Computed values

compound; space group; case; method; result
hexagonal InCuY; No. 194; constrained to the ScCuIn lattice; SCAN+rVV10; electronic DOS in a window of about ±0.2 eV centered on the Fermi energy 0.504 states/eV per atom
rhombohedral CaSrPBr; No. 160; -; mBEEF; effective mass of electrons 0.53 mₑ